Calculations on the aqueous-phase reaction between CH$_{3}$C(O)OOH and Si(OH)$_{3}$(SiH$_{2}$PH$_{2}$) forming CH$_{3}$COOH and Si(OH)$_{3}$(OSiH$_{2}$PH$_{2}$) (undissociated molecules at 1 mol/L in pure water, no explicit solvent) with LC-ωPBE-D3(BJ)/SMD//B3LYP-D4 (remark: checked against only a few measurements) yield a Gibbs free energy change for the reaction at 25 °C of -543.6 kJ/mol. With PBE0-D3(BJ)/SMD//B3LYP-D4, we obtain for the aqueous reaction H2O2 + Ga(NH2)2(NH3)(NHGa(NH2)2(NH3)) → Ga(NH2)2(NH3)(OOH) + Ga(NH2)3(NH3) (undissociated molecules at 1 mol/L in pure water, no explicit solvent) (remark: checked against only a few measurements) a Gibbs free energy change for the reaction at 25 °C of -12.7 kJ/mol. Calculations on the aqueous-phase reaction between Si(OH)(CH$_{3}$)(OSiH$_{3}$)$_{2}$ and NH$_{2}$OH forming CH$_{4}$ and Si(OH)(ONH$_{2}$)(OSiH$_{3}$)$_{2}$ (undissociated molecules at 1 mol/L in pure water, no explicit solvent) with r2SCAN-D4/SMD//B3LYP-D4 (remark: checked against only a few measurements) yield a Gibbs free energy change for the reaction at 25 °C of -88.2 kJ/mol. Calculations on the aqueous-phase reaction between H$_{3}$PO$_{4}$ and GeF$_{3}$(NH$_{2}$) forming NH$_{3}$ and P(O)(OH)$_{2}$(OGeF$_{3}$) (undissociated molecules at 1 mol/L in pure water, no explicit solvent) with PBE0-D3(BJ)/SMD//B3LYP-D4 (remark: checked against only a few measurements) yield a Gibbs free energy change for the reaction at 25 °C of 25.8 kJ/mol. With DLPNO-CCSD(T)/CBS//B3LYP-D4 plus ωB97M-V/SMD solvation, we obtain for the aqueous-phase reaction between S(O)$_{2}$(OH)(OOH) and SiH$_{2}$(OH)(PH$_{2}$) forming H$_{2}$SO$_{4}$ and SiH$_{2}$(OH)(OPH$_{2}$) (undissociated molecules at 1 mol/L in pure water, no explicit solvent) (remark: checked against only a few measurements) a Gibbs free energy change for the reaction at 25 °C of -424.2 kJ/mol. With ωB97M-V/SMD//B3LYP-D4, we obtain for the conversion of H$_{3}$PO$_{4}$ and Sn(OH)$_{3}$(OSnF$_{3}$) to SnF$_{3}$(OP(O)(OH)$_{2}$) and Sn(OH)$_{4}$ in aqueous medium (undissociated molecules at 1 mol/L in pure water, no explicit solvent) (remark: checked against only a few measurements) a Gibbs free energy change for the reaction at 25 °C of 10.0 kJ/mol and an E$_{el}$(products) − E$_{el}$(reactants) of 15.4 kJ/mol. With PBE0-D3(BJ)/SMD//B3LYP-D4, we obtain for the aqueous reaction HBr + AlCl2(PH2)(H2O) → PH3 + AlBrCl2(H2O) (undissociated molecules at 1 mol/L in pure water, no explicit solvent) (remark: checked against only a few measurements) a Gibbs free energy change for the reaction at 25 °C of -106.8 kJ/mol. With DLPNO-CCSD(T)/CBS//B3LYP-D4 plus ωB97M-V/SMD solvation, we obtain for the aqueous-phase reaction between SiF$_{3}$(CH$_{2}$CH$_{3}$) and HF forming CH$_{3}$(CH$_{3}$) and SiF$_{4}$ (undissociated molecules at 1 mol/L in pure water, no explicit solvent) (remark: checked against only a few measurements; the continuum hydrates HF too weakly) a Gibbs free energy change for the reaction at 25 °C of -107.6 kJ/mol. With ωB97M-V/SMD//B3LYP-D4, we obtain for the reaction producing InF(OH)(OOH)(H$_{2}$O) plus In(OH)$_{2}$(NH$_{2}$)(H$_{2}$O) from In(OH)$_{2}$(NHInF(OH)(H$_{2}$O))(H$_{2}$O) and H$_{2}$O$_{2}$ in aqueous medium (undissociated molecules at 1 mol/L in pure water, no explicit solvent) (remark: checked against only a few measurements) a Gibbs free energy change for the reaction at 25 °C of 20.6 kJ/mol and an E$_{el}$(products) − E$_{el}$(reactants) of 30.9 kJ/mol. With LC-ωPBE-D3(BJ)/SMD//B3LYP-D4, we obtain for the aqueous reaction HF + SiF3(C(SiH3)3) → SiF4 + SiH3(CH(SiH3)2) (undissociated molecules at 1 mol/L in pure water, no explicit solvent) (remark: checked against only a few measurements; the continuum hydrates HF too weakly) a Gibbs free energy change for the reaction at 25 °C of -82.6 kJ/mol. Calculations on the reaction SiF$_{3}$(Si(GeH$_{3}$)$_{3}$) + H$_{2}$O$_{2}$ → SiF$_{3}$(OSi(GeH$_{3}$)$_{3}$) + H$_{2}$O in aqueous solution (undissociated molecules at 1 mol/L in pure water, no explicit solvent) with ωB97M-V/C-PCM//B3LYP-D4 (remark: checked against only a few measurements) yield a Gibbs free energy change for the reaction at 25 °C of -504.1 kJ/mol. With r2SCAN-D4/SMD//B3LYP-D4, we obtain for the aqueous-phase reaction HF + SiF$_{3}$(N(CH$_{3}$)$_{2}$) → CH$_{3}$(NHCH$_{3}$) + SiF$_{4}$ (undissociated molecules at 1 mol/L in pure water, no explicit solvent) (remark: checked against only a few measurements; the continuum hydrates HF too weakly) a Gibbs free energy change for the reaction at 25 °C of -66.9 kJ/mol.